First-principles data

formula & system & theory & remark & shortest bond length Zr-O [Å] & longest bond length Zr-O [Å] & bond length Zr-Cl (to the adsorbate) [Å] \\
\hline
hydroxylated monoclinic ZrO$_{2}$($\bar{1}$11) surface (4.5 bridging OH/nm²) & surface Zr atom (bonded to 6 O, and to Cl of the adsorbate; 1.6 Å below the adsorbate-free surface's top heavy atom; one of 2 alike) beside reacted Si(nPr)Cl3 (split into C3H7Cl2Si (on O and Zr) and Cl (on Zr)), coverage 0.75 × 10¹⁴ cm⁻² & r2SCAN+rVV10 & other products may be lower & 2.02 & 2.43 & 2.73 \\